First-principles data

Compound, Symmetry, Method, Result, experiment
LiHS, Fdd2, r2SCAN, ρ_calc 1.37 g/cc; energy relative to competing phases 42 meV/atom; atomisation energy per atom 3.12 eV/atom, LiHS (P42/mmc): density 1.38 g/cm³
high-temperature Na₂Ti₃Cl₈, -, r2SCAN, ρ_calc 2.54 g/cc; energy relative to competing phases 20 meV/atom; atomisation energy per atom 3.93 eV/atom, -
Ta₈W₃Re₅S₂, "P4mm, No. 99", r2SCAN, ρ_calc 16.66 g/cc; energy relative to competing phases 71 meV/atom; atomisation energy per atom 7.76 eV/atom; density of states at the Fermi level 0.44 per eV per atom, -
CuNi₄O₅, "C2/m, No. 12", r²SCAN+rVV10, ρ_calc 6.92 g/cc; energy relative to competing phases 13 meV/atom; atomisation energy per atom 4.92 eV/atom, -
VCl₃, "P6₃/mcm, No. 193", r²SCAN+U+rVV10, ρ_calc 2.73 g/cc; energy relative to competing phases 45 meV/atom, "VCl3 (R-3): density 2.82 g/cm³ (293 K, pyknometry)"
Ca₂MgSi₂O₇, "C2/c, No. 15", r2SCAN, ρ_calc 3.19 g/cc; energy relative to competing phases 84 meV/atom; atomisation energy per atom 6.08 eV/atom, "Ca2MgSi2O7 (akermanite, P-421m): density 2.944 g/cm³ (X-ray)"
ZrRuSb, F-43m, r2SCAN, ρ_calc 8.29 g/cc; atomisation energy per atom 5.51 eV/atom; density of states at the Fermi level 1.32 per eV per atom, -
NaCo₂As₂, "I4/mmm, No. 139", r2SCAN, ρ_calc 5.68 g/cc; energy relative to competing phases -13 meV/atom; atomisation energy per atom 3.56 eV/atom; density of states at the Fermi level 0.39 per eV per atom, -
alpha-TiPd, -, PBE, ρ_calc 8.14 g/cc; energy relative to competing phases 3 meV/atom; atomisation energy per atom 5.04 eV/atom; density of states at the Fermi level 1.17 per eV per atom, -
Sr₂SnS₄, "Pbam, No. 55", r2SCAN, ρ_calc 3.95 g/cc; atomisation energy per atom 4.26 eV/atom, Sr2SnS4 (orthorhombic): density 3.76 g/cm³ (calculated from X-ray cell)
Cs₂ZnCl₂F₂, "Cmcm, No. 63", r²SCAN+rVV10, ρ_calc 4.02 g/cc; energy relative to competing phases 63 meV/atom; atomisation energy per atom 3.51 eV/atom, -
IrAsSe, P213, PBE, ρ_calc 10.58 g/cc; atomisation energy per atom 4.81 eV/atom, "IrAsSe (pyrite type, Pa-3): density 10.97 g/cm³ (298 K, X-ray density)"
ZnIr₂S₄, "Fd3̄m, No. 227", r2SCAN, ρ_calc 7.69 g/cc; energy relative to competing phases 3 meV/atom; atomisation energy per atom 4.57 eV/atom, -
Ce₂NTe, "R3̄m, No. 166", r2SCAN, ρ_calc 7.38 g/cc; energy relative to competing phases 152 meV/atom; atomisation energy per atom 5.31 eV/atom; density of states at the Fermi level 0.63 per eV per atom, -
La₂Rh₃Sn₅, "Ibam, No. 72", PBE, ρ_calc 8.47 g/cc; energy relative to competing phases 9 meV/atom; atomisation energy per atom 4.87 eV/atom; density of states at the Fermi level 0.68 per eV per atom, -
Na₃TlO₂, "Pnma, No. 62", r2SCAN, ρ_calc 4.97 g/cc; energy relative to competing phases -31 meV/atom; atomisation energy per atom 3.08 eV/atom, -